Computed values

monoclinic ordered WSe1.75S0.25 (Cm)
functional: DFT-LDA
remark: doubtful: it includes the strain energy of another functional's geometry
E_mix (ref. WSe2 and WS2, both P63/mmc): 3.265 meV per atom